Calculated properties

Q: What does revTPSS give for Li3TlTe3 (Pm-3m) (remark: doubtful)?
A: The density of states within about 0.4 eV of the Fermi level is 0.339 states/eV per atom.

Q: What does PET-OMat-S (machine-learned potential) give for Ga$_4$P$_2$AsSb (Cm)?
A: The volume is 23.7 Å³ per atom.

Task: estimate the PBEsol result for TaNb2Co3Ge2Si (Amm2).
Answer: density 9.779 g/cm³, mean distance to the nearest neighbour 2.437 Å, lattice constant a 3.665 Å, lattice constant b 10.74 Å, lattice constant c 6.185 Å and mean distance from Nb to its 15 nearest neighbours 2.877 Å

Q: What does LDA give for a thin film exposing the (110) face of hafnium monocarbide (~14 Å thick)?
A: The work function is 3.93 eV.

Task: estimate the mBJ result for tetragonal scheelite bismuth orthovanadate.
Answer: computed band gap 2.72 eV

Q: What does PBE give for MnFeIn$_4$O$_8$ (F-43m) (remark: not the ground state; doubtful)?
A: The density of states within about 0.4 eV of the Fermi level is 0.226 states/eV per atom and the spin polarisation near the Fermi level is -90.66 %.

Task: estimate the MACE-MPA-0 (machine-learned potential) result for Ti$_2$AlGaO$_6$ (R3).
Answer: bulk modulus 180 GPa

Task: estimate the WC result for ScGaO$_3$ (R3c).
Answer: computed band gap 3.88 eV

Task: estimate the r2SCAN result for the (11-20) surface of anti-CdCl2-type Cs2O (R-3m) (14.4 Å film).
Answer: mean distance to the nearest neighbour 2.747 Å, distance between the film's outermost nuclei 12.94 Å and shortest distance between two atoms 2.604 Å

Task: estimate the PBE result for the (110) facet of indium disilicate (C2/m) (5.2 Å thick).
Answer: ionization potential 7.22 eV

Q: What does PBE+D3(BJ) give for a 2D form of CuScAsCl (R3m) (2 monolayers)?
A: The cleavage energy is 0.42 J/m².

Q: What does PBEsol give for the (11-20) surface of Ag2PdSn (P3m1) (9.2 Å film)?
A: The mean distance to the nearest neighbour is 2.684 Å, the distance between the film's outermost nuclei is 8.576 Å and the shortest distance between two atoms is 2.589 Å.

Q: What does r2SCAN+D3(BJ) give for a 2D form of ZrSn$_2$S$_3$Se$_3$ (Cm) (2 monolayers)?
A: The mean distance to the nearest neighbour is 2.601 Å, the height between the outermost atoms is 9.362 Å and the mean spacing of the layers is 6.142 Å.

Task: estimate the PBEsol result for Pb substituting for Sb (Pb$_{\mathrm{Sb}}$) (5-fold site) in SrCu$_2$Sb$_2$ (Cmme) (sublattice concentration 1/12).
Answer: substitution energy 1.05 eV

Q: What does PBEsol give for Ta$_2$NbCN$_2$ (Amm2)?
A: The lattice constant a is 2.905 Å, the lattice constant b is 9.149 Å and the lattice constant c is 5.177 Å.

Task: estimate the PBEsol result for TiZrCN (R3m).
Answer: density of states within about 0.4 eV of the Fermi level 0.326 states/eV per atom

Q: What does PBE give for the (110) facet of full-Heusler VCo$_2$Sn (6.4 Å thick)?
A: The density of states within about 0.2 eV of the Fermi level is 1.245 states/eV per atom, the spin polarisation near the Fermi level is 36.97 % and the largest spin moment on one atom is 0.860 μB.

Task: estimate the LDA result for the (001) facet of bcc iron (Im-3m) (9.9 Å thick).
Answer: net magnetic moment 2.50 μB per atom

Task: estimate the RPBE result for the (001) surface of CoB (Pnma) (3.9 Å film).
Answer: density of states within about 0.2 eV of the Fermi level 1.127 states/eV per atom

Q: What does HSE06@PBE give for the (001) surface of alpha-cristobalite SiO2 (P41212) (8.9 Å film)?
A: The electron affinity is 4.14 eV.
Measurements on SiO2 (amorphous) find an electron affinity of 0.9 eV (300 K, approximate).

Q: What does r2SCAN give for CdIrO3 (Cmcm)?
A: The density of states within about 0.4 eV of the Fermi level is 0.323 states/eV per atom, the spin polarisation near the Fermi level is -54.54 % and the largest spin moment on one atom is 0.612 μB.

Task: estimate the HSE06 result for a neutral vacant O site (Va$_{\mathrm{O}}$) (next to 2 Si and 1 Sn) in SnSiO$_4$ (P-42$_1$m) (cell size N$_{atoms}$ = 24).
Answer: computed widest gap near the Fermi level 2.765 eV and computed gap between filled and empty levels 2.765 eV

Q: What does PBE give for the (010) surface of PtCu5 (C2/m) (11.8 Å film)?
A: The work function is 4.49 eV.

Q: What does PBEsol give for the (11-20) surface of Co2NiSi6 (P-3m1) (5.7 Å film)?
A: The mean distance to the nearest neighbour is 2.288 Å, the distance between the film's outermost nuclei is 3.845 Å and the shortest distance between two atoms is 2.272 Å.